Calculated properties

| Crystal | Case | Method | Remark | Result |
|---|---|---|---|---|
| β-Si₃N₄ | Al on the Si site neighboring a N vacancy, charge -1, spin 1/2, on the N site with 3 Si at a mean 1.73 Å, about Cs symmetry, nucleus: N with 3 Si at 1.72 to 1.75 Å, 4.55 Å from the atom with the most spin | DD-PBE0 on HSE06 geometries | - | ¹⁴N isotropic hyperfine coupling constant 30.2 MHz; ¹⁴N anisotropic hyperfine constant b (A∥ = a + 2b) 4.22 MHz; quadrupolar coupling constant C_Q for nitrogen-14 -2.16 MHz; site spin magnetisation (Voronoi-cell integration) 0.085 electrons |
| amorphous SiO₂ surface with an OH density of 4.1 nm⁻² | MoO2Cl2 adsorbed on a full inhibitor layer of pyridine (bound by pyridine → pyridine*; 2.1 per nm²), less one molecule per cell,, 1.45 nm² supercell | transition-state theory on HSE06-D3(BJ)//r2SCAN+rVV10 | not checked against measurements; one patch of a glass that a learned potential made; the slab has a lower form; with estimated vibrations | k_B T² d ln k_des/dT for molecular desorption at 400 °C 1.01 eV; log10[k_des,mol (s⁻¹)] at 250 °C 7.5; log10[k_des,mol (s⁻¹)] at 400 °C 9.7; log10[k_des,mol (s⁻¹)] at 550 °C 11.1 |
| amorphous indium gallium zinc oxide with an atomic ratio of In:Ga:Zn = 2:1:2 | Zn atom (with a share of the trapped electrons; neighbours O at 1.99, 2.06 and 2.14 Å; nearest metal Zn at 2.50 Å; 1.78 Å from the defect) at an O vacancy (charge 0; the missing O was bonded to 1 In, 1 Ga and 2 Zn; nearest metals Zn at 1.6 Å, Ga at 1.8 Å, Zn at 1.8 Å, In at 2.9 Å and Zn at 3.4 Å) | LAK on r2SCAN geometries | such values missed their lab check; a learned potential made the glass | ⁶⁷Zn NMR quadrupolar coupling parameter C_Q 21.4 MHz; electric field gradient asymmetry parameter 0.43 |
| decomposition of adsorbed CH₂NH₂ to adsorbed CH₂ and adsorbed NH₂ on the Cu(111) surface | - | non-spin-polarized r2SCAN+rVV10//rev-vdW-DF2 | the same calculation in rev-vdW-DF2 missed its lab check; these minima needn't be the lowest | E_TS − E_min, with min the local minimum just before the transition state 1.325 eV; intrinsic reverse barrier from the local minimum adjoining the transition state on the product side 0.675 eV |
| cyclo[C(CHC)CHCHCHCH] adsorbed on Rh(111) precovered with 3.0 I per nm² | surface cell area 1.01 nm² | rev-vdW-DF2 | - | q_Bader(ads) -0.48 e; adsorption-induced work function shift Δφ -0.35 eV; highest unscaled harmonic adsorbate frequency ω_max 3113 cm-1 |
| fourth transition state in the aqueous cleavage of the Si-N bond of SiF3-NHSiH3 (a cluster model of silicon nitride) by water (helped by NH3) | 3 further explicit waters, etchant at 1 mol/L, associative path; at this point: H transfer | B3LYP-D4/C-PCM | - | Si–N_LG distance (LG: leaving group) 1.987 Å; absolute value of the imaginary frequency 735 cm-1 |
| amorphous InGaZnO4 of low density (5.53 g/cm³) | hydroxyl's O at an O vacancy holding two H (charge +2) | r2SCAN ΔSCF | a learned potential made the glass; without the cell's charged background, about 0.2 eV higher per unit of positive charge; some sites include a lasting rearrangement of the glass | O 1s BE shift vs. the defect-free film's O mean (average of 8 sites) 1.76 eV; O 1s core-level binding energy shift relative to the O average in the defect-free film (minimum over 8 sites) 1.07 eV; maximum ΔE_B(O 1s) over 8 sites, referenced to the mean for O in the defect-free film 2.36 eV |
| a single Au adatom on Si(100)-(2×1), with one Cl on each dimer atom | - | transition-state theory on r2SCAN+rVV10 | this method missed its lab check on barriers; it lies within the top layers, so is no ordinary adatom; may depend on the cell and k-mesh | single-path hopping rate in the second most favorable direction at 25 °C 0.00081 s⁻¹; single-path hopping rate in the second most favorable direction at 100 °C 0.72 s⁻¹; single-path hopping rate in the second most favorable direction at 250 °C 1600 s⁻¹; single-path hopping rate in the second most favorable direction at 400 °C 120000 s⁻¹ |